Calculated properties

| Crystal | Symmetry | Case | Theory | Remark | Result |
|---|---|---|---|---|---|
| zincite (zinc monoxide) | - | defect pair of Ag on the Zn site and a H interstitial defect, charge +1, spin 1/2, about Cs symmetry, nucleus: H with 1 O at 0.97 Å and 1 Ag at 2.05 Å, part of the defect, 2.05 Å from the atom with the most spin | HSE06 | sensitive to the k-mesh | principal ¹H hyperfine value (smallest in size) -0.75 MHz; principal ¹H hyperfine value (middle in size) -2.64 MHz; principal ¹H hyperfine value (largest in size) 6.55 MHz |
| elementary step *SiHCl3 → *SiCl3 + *H on Si-terminated C54-TiSi2(111) in the presence of 4.4 preadsorbed CH3CH(CH3)O per nm² | - | 1.36 nm² cell | RPBE//rev-vdW-DF2 | the layer has a lower arrangement that the search missed; the barrier may be too high, as the path starts above the reactants' lowest state; the surface itself rearranges; counts from the reactant's rearranged layer; the top may be too high, as its layer is in a higher form than the reactant's; the search may have missed a lower arrangement of the layer; the barrier may be too low, as DFT didn't follow the whole path | energy of the transition state relative to the gas-phase reactant 2.43 eV |
| CoCp(CO)2 adsorbed on α-cristobalite SiO2(101) with 4.9 F per nm² | - | coverage 0.61 per nm², intact | rev-vdW-DF2//r2SCAN+rVV10 | not checked against measurements | adsorption energy (negative if bound) -0.48 eV |
| interstitial H near the interface of amorphous ZrO2 on amorphous Al2O3 | - | 4.7 Å into the amorphous Al2O3 from interface 2, bonded to 1 O at charge +1, bonded to 2 Al at charge -1 | TASK | one site in one model; one charge is only metastable; its depth differs with its charge; the same calculation in HSE06 missed its lab check | transition level above valence band of amorphous ZrO2 (+1/0) 5.01 eV |
| 3C-carborundum | - | Cl on the C site, charge +2, 1 unpaired electron, no free-carrier scattering, 1e20 defects/cm³ | r2SCAN + T-matrix and Boltzmann transport | this method missed its lab check on dopants that give free carriers; leaves out scattering by the defect's spin or reorientation | mean phonon-defect scattering rate from the mass change alone (2 THz) 0.048 ns⁻¹; mean phonon-defect scattering rate from the mass change alone (3 THz) 0.27 ns⁻¹; mean phonon-defect scattering rate from the mass change alone (4 THz) 1.0 ns⁻¹; mean phonon-defect scattering rate from the mass change alone (6 THz) 8.7 ns⁻¹; mean phonon-defect scattering rate from the mass change alone (8 THz) 44 ns⁻¹; mean phonon-defect scattering rate from the mass change alone (12 THz) 22 ns⁻¹ |
| clean (100) surface of silicon with p(2×2) ordering of buckled dimers | - | Cl atom (in Cl2Si; bonded to Si; one of 2 alike) of the adsorbed product of the step SiCl3* → SiCl2* + Cl* (earlier: Si2Cl6 dissociates at its bond to SiCl3; SiCl3 = trichlorosilyl), coverage 0.85 per nm² | r2SCAN+rVV10 | the product may have lower forms | bond length Cl-Si 2.05 Å; height above the adsorbate-free surface's top heavy atom 3.3 Å |
| otherwise uncovered GaP(110) | - | reaction C2H5* + H* → C2H6(g) (recombinative desorption) at two bonded surface atoms (Ga-C2H5 and P-H), 1.25 nm² cell | transition-state theory on HSE06-D3(BJ)//r2SCAN+rVV10 | r2SCAN+rVV10 missed its lab check on barriers; a higher saddle may lie on the way | log10 of the rate constant of crossing the barrier in s⁻¹ (400 °C) -0.7; log10 of the rate constant of crossing the barrier in s⁻¹ (550 °C) 1.8; log10 of the rate constant of crossing the barrier in s⁻¹ (700 °C) 3.4 |
| clean NiAl(110) | - | ordered monolayer of the sulfonic acid C4H10O3S (R-SO3H → RSO3* + ½ H2, R = butyl), 4.33 molecules per nm², 1 per cell | optB88-vdW on rev-vdW-DF2 geometries | this kind of calculation missed its lab check; such changes were mostly too negative; noisy by about 0.05 eV | change in work function on coating -1.37 eV |
| ZnF2(110) facet | - | reaction Zn* + 2 F* + PEt3(g) → Zn vacancy + ZnF2(PEt3)(g) at a top Zn atom (originally bonded to 5 F), 1.65 nm² cell | ωB97M-V//r2SCAN+rVV10 | not checked against measurements | overall reaction energy per atom removed 2.71 eV |
| vapor-phase abstraction reaction of SiH3N(CH3)2 with oxygen atoms producing SiH3N(CH2)(CH3) and OH | - | - | ωB97M-V//ωB97X-D3(BJ) | - | reaction enthalpy at 298 K -48.5 kJ/mol; Gibbs energy of reaction at 100 °C and 1 bar -61.4 kJ/mol; Gibbs energy of reaction at 200 °C and 1 bar -65.1 kJ/mol; Gibbs energy of reaction at 300 °C and 1 bar -69.0 kJ/mol; Gibbs energy of reaction at 400 °C and 1 bar -73.0 kJ/mol |
| Ga-Zn-O in the amorphous phase (Ga:Zn at. ratio 1:2) | - | O atom (bonded to 1 Ga and 3 Zn; 2.95 Å from the defect) at an O vacancy (charge 0; the missing O was bonded to 2 Ga and 1 Zn; nearest metals Zn at 1.5 Å, Ga at 1.9 Å, Ga at 2.4 Å, Zn at 3.2 Å and Zn at 3.4 Å) | r2SCAN | not checked against measurements; a learned potential made the glass; with the core hole its sign may differ | initial-state O 1s binding-energy shift (relative to its element's mean in the defect-free film) 0.54 eV; initial-state O 1s binding-energy shift (relative to the same atom without the defect) 0.09 eV |
| CoCl2(10-14) | - | reaction Co* + 2 Cl* + 2 Hdmae(g) → Co vacancy + Co(dmae)2(g) + 2 HCl(g) (dmae = 2-dimethylaminoethoxide) at a top Co atom (originally bonded to 5 Cl), 1.49 nm² cell | RPBE//r2SCAN+rVV10 | r2SCAN+rVV10 missed its lab check on which materials etch | overall reaction energy per atom removed 1.24 eV |
| wurtzite aluminium nitride | - | defect pair of Mg on the Al site and Mg on the Al site, charge +1, spin 3/2, about C1 symmetry, nucleus: N with 3 Al at 1.90 to 1.94 Å and 1 Mg at 2.13 Å, 3.46 Å from the atom with the most spin | HSE06 | - | principal ¹⁴N hyperfine value (smallest in size) -5.02 MHz; principal ¹⁴N hyperfine value (middle in size) -5.16 MHz; principal ¹⁴N hyperfine value (largest in size) 25.9 MHz; core-polarization part of the isotropic ¹⁴N hyperfine coupling -10.3 MHz |
| germanium monovacancy near the interface of SiO2 with the (001) face of germanium | - | 0.8 Å into the Ge from interface 1, at a site bonded to 2 Ge + 2 O | r2SCAN | one site in one model; includes a wider rearrangement of the stack; the carrier is trapped on other atoms nearby; not converged with the cell's size; the same calculation in HSE06 missed its lab check | transition level above valence band of Ge (0/-1) 0.04 eV |
| a-In–Ga–Zn–O with cation ratio In:Ga:Zn = 1:4:1 | - | Ga atom (bonded to 6 O; 3.77 Å from the defect) at interstitial H (charge +1; as a hydroxyl; nearest metals Ga at 2.5 Å, Ga at 2.6 Å, Ga at 2.6 Å, Ga at 3.1 Å and Ga at 3.2 Å) | r2SCAN | such values missed their lab check; a learned potential made the glass | quadrupole coupling C_Q of ⁷¹Ga 20.9 MHz; field-gradient asymmetry η 0.20 |
| In-Zn-O in the amorphous phase (In:Zn at. ratio 5:1) | - | O atom (bonded to 3 In; to 4 In without the defect; 2.99 Å from the defect) at two interstitial H from a split H2 (charge 0; as one H on metal and a hydroxyl; the metals nearest to either H are In at 1.8 Å, Zn at 2.3 Å, In at 2.6 Å, In at 2.8 Å and In at 3.2 Å) | HSE06 on r2SCAN geometries | such values missed their lab check; a learned potential made the glass | quadrupole coupling C_Q of ¹⁷O 2.03 MHz |
| aqueous-phase scission of the gallium–oxygen bond in Ga(OH)2(H2O)-OGa(OH)2(H2O) (a molecular model for Ga2O3) by the F⁻ ion | - | 3 further explicit waters, etchant at 1 mol/L, a path on which the metal first binds the new group | ωB97M-V/SMD//B3LYP-D4 | this method missed its lab check; includes the metal's uptake of water; the metal may hold too few waters; forms with a further bridge, which can be much lower, were left out | electronic energy of the first transition state relative to the separated reactants (Ga-F forms) -83.1 kJ/mol |
| O-site N with added F close to the a-HfO2/a-In2O3 interface | - | 5.5 Å into the amorphous In2O3 from interface 1 | TASK | one site in one model; the glass itself may hold the carrier; includes a wider rearrangement of the stack; an unsure charge correction; its depth differs with its charge; the same calculation in HSE06 missed its lab check | transition level above valence band of amorphous In2O3 (+6/+4) 0.97 eV |
| a-In–Ga–Zn–O with cation ratio In:Ga:Zn = 1:1:2 | - | O atom (neighbours Ga at 1.87 Å (which has 4 O), Zn at 2.06 Å (5 O), In at 2.08 Å (5 O), Zn at 2.31 Å (5 O)), defect-free, quenched sample 8, 1 eV broadening, energy scale calibrated to ZnO's measured peak | r2SCAN with half a core hole | such values missed their lab check; a learned potential made the glass | onset of the O K-edge absorption (where the cross-section reaches 0.25 Mb) 531.60 eV; centroid of the O K-edge absorption (over 528 to 548 eV) 538.68 eV; peak energy of the O K-edge absorption (1st of 4 peaks) 533.2 eV; peak energy of the O K-edge absorption (2nd of 4 peaks) 537.8 eV; peak energy of the O K-edge absorption (3rd of 4 peaks) 541.2 eV; peak energy of the O K-edge absorption (4th of 4 peaks) 545.4 eV |
| the aqueous cleavage of the Si-N bond of Si(NH2)2(OH)-NHSiH3 (a cluster model of silicon nitride) by HF | - | 6 further explicit waters, etchant at 1 mol/L, associative path | ωB97M-V/SMD//B3LYP-D4 | this method missed its lab check | Gibbs energy of the reactant complex relative to the separated reactants (25 °C) -9.0 kJ/mol; Gibbs energy of the first transition state relative to the separated reactants (Si-O forms, 25 °C) 10.7 kJ/mol; Gibbs energy of the first intermediate relative to the separated reactants (adduct, 25 °C) -0.2 kJ/mol; Gibbs energy of the second transition state relative to the separated reactants (H transfer, 25 °C) 1.3 kJ/mol; Gibbs energy of the second intermediate relative to the separated reactants (adduct, 25 °C) -7.0 kJ/mol; Gibbs energy of the third transition state relative to the separated reactants (H transfer, 25 °C) 1.1 kJ/mol |
| bare W(110) | - | O atom (bonded to S, and to W of the surface) of intact adsorbed MeSO3H, coverage 0.88 per nm² | r2SCAN on r2SCAN+rVV10 geometries | at best metastable, as a reacted form is lower | Bader charge of O (ground state) -1.37 e; Bader charge of O (with the core hole, counting its charge) -0.81 e; adsorbate's gain of Bader electrons with the core hole (which overstates the charge transfer) 0.35 |
| CuAu-I ordered InGaAs2 | P-4m2 | In on As's site, In and Ga in alternate (001) planes (the real alloy is mostly random), charge +2, atom: Ga with 3 As at 2.43 to 2.49 Å and 1 In at 2.57 Å, 2.6 Å from the defect | HSE06 ΔSCF on r2SCAN geometries | such values missed their lab check, which had only other elements; the ground state's spin is unsure; one k-point can split like atoms by about 0.3 eV | core-level Ga 2p binding-energy shift (relative to the perfect crystal) -0.05 eV |
| the reaction CoH(PF3)4* → Co(PF3)4* + H* on Co/Si-terminated CoSi(100) precovered with 2.6 PF3 per nm² | - | 1.56 nm² cell | harmonic transition-state theory on rev-vdW-DF2 | this method missed its lab check on clean surfaces' barriers; may be too fast, as any rise to the separated fragments isn't counted | log10 of the forward rate constant in s⁻¹ (200 °C) 6.8; log10 of the forward rate constant in s⁻¹ (300 °C) 7.9; log10 of the forward rate constant in s⁻¹ (400 °C) 8.7; log10 of the reaction probability per collision from the gas (300 °C, if the layer doesn't block it) -3.4 |
| HfZrO4 | Pc | Al on Hf's site next to Al on Zr's site, polar orthorhombic phase, Hf and Zr in alternate (001) planes, charge -1, spin 1/2, about C1 symmetry, nucleus: Al with 6 O at 1.85 to 1.99 Å, part of the defect, 1.99 Å from the atom with the most spin | HSE06 | this charge is never the stable one; the isotropic part lacks core polarization | principal ²⁷Al hyperfine value (smallest in size) -20.6 MHz; principal ²⁷Al hyperfine value (middle in size) -23.1 MHz; principal ²⁷Al hyperfine value (largest in size) -23.4 MHz |
| zircon-type hafnium(IV) silicate | - | defect pair of B on the Si site and P on the Si site, charge +1, spin 1/2, about Cs symmetry, nucleus: Hf with 8 O at 2.09 to 2.36 Å, 2.36 Å from the atom with the most spin | DD-PBE0 on HSE06 geometries | the isotropic part lacks core polarization | isotropic ¹⁷⁷Hf hyperfine coupling a -10.6 MHz; axial ¹⁷⁷Hf hyperfine coupling b (A∥ = a + 2b) -0.52 MHz |
| zinc-blende boron nitride | - | B antisite on the N site, net spin 2 μB at charge 0 and 1 μB at charge -1 | DD-r2SCAN | the spin is unsure; such values missed their lab check | relaxation energy (charge 0, from the geometry of charge -1) 0.78 eV; Huang Rhys factor (charge 0, from the geometry of charge -1) 6.9; effective phonon energy (charge 0, along the 0/-1 configuration coordinate) 105 meV; relaxation energy (charge -1, from the geometry of charge 0) 0.85 eV; Huang Rhys factor (charge -1, from the geometry of charge 0) 6.8; effective phonon energy (charge -1, along the 0/-1 configuration coordinate) 119 meV |
| gaseous Si(NEt2) | - | name: (diethylamido)silicon | G0W0@ωB97X-D3(BJ)//ωB97X-D3(BJ) | not checked against measurements | binding energy of occupied level 19 (counted from the highest, with levels of like energy grouped) 28.0 eV |
| Ir(MeCp)(chd) adsorbed on Ir(211) precovered with 7.7 NH per nm² | - | 1.82 nm² cell, chd: 1,3-cyclohexadiene | RPBE//rev-vdW-DF2 | a rough estimate, and no saddle; the path's top lies elsewhere | energy to press the molecule through the layer, relative to the gas 3.07 eV |
| gaseous benzotriazole | - | - | binary-encounter-Bethe (BEB) theory on G0W0 levels//ωB97X-D3(BJ) | not checked against measurements | total electron-impact ionization cross section at 70 eV 18.5 Å²; total electron-impact ionization cross section at 100 eV 18.2 Å²; total electron-impact ionization cross section at 200 eV 14.6 Å²; total electron-impact ionization cross section at 500 eV 8.69 Å²; total electron-impact ionization cross section at 1000 eV 5.29 Å² |
| the gas-phase protolysis TaH3Cp2 + CH3SH → TaH2(CH3S)Cp2 + H2 | - | - | PW6B95-D3(BJ)//ωB97X-D3(BJ) | the same calculation in ωB97M-V missed its lab check on activation energies | activation enthalpy at 298 K (from separated reactants, singlet path) 106.4 kJ/mol |
| hexagonal lanthanum sesquioxide | - | N on the O site, net spin 1 μB at charge +2 and 0 μB at charge +1 | DD-r2SCAN | one charge is never the lowest (negative U); the host also self-traps holes; such barriers missed their lab check, and real ones can be far lower | classical capture barrier from the configuration-coordinate curves (hole capture at charge +1) 0.33 eV; Marcus capture barrier (hole capture at charge +1) 0.30 eV |
| reactant complex of the gas-phase oxidative addition Ru(tmm)(CO)2 + Cl2 → Ru(tmm)Cl2(CO)2 | - | singlet; tmm: trimethylenemethane | ωB97X-D3(BJ) | - | Cl-Cl distance (bond that the reaction breaks) 2.01 Å; Cl-Cl Mayer bond order (bond that the reaction breaks) 1.01; Ru-Cl distance (shorter bond that the reaction forms) 2.40 Å; Ru-Cl Mayer bond order (shorter bond that the reaction forms) 0.47; Ru-Cl distance (longer bond that the reaction forms) 3.68 Å; Ru-Cl Mayer bond order (longer bond that the reaction forms) 0.07 |